First-principles data

At the rev-vdW-DF2 level, the decomposition of surface-bound SiF4 to surface-bound SiF3 and F on Si-terminated Mo3Si(110) bearing an F precoverage of 14.8 per nm² (slab cell with a surface area of 1.35 nm²) (remark: this method missed its lab check on clean surfaces' barriers; the layer has a lower arrangement that the search missed; the barrier may be too high, as the path starts above the reactants' lowest state; the surface itself rearranges; counts from the reactant's rearranged layer; the top may be too high, as its layer is in a higher form than the reactant's; may include a further rebuilding of the surface) shows an Ea,app (from the gas-phase reactant) of 2.37 eV and a transition-state energy relative to that on the clean surface, both referenced to the gas phase of 1.94 eV. At the rev-vdW-DF2 level, the reaction HCOOH* → COOH* + H* on Mo(110) precovered with 2.7 N(CH3)2 per nm² (1.12 nm² cell) (remark: this method missed its lab check on clean surfaces' barriers; any barrier to entering the layer is left out) shows an Ea,app (from the gas-phase reactant) of -1.26 eV.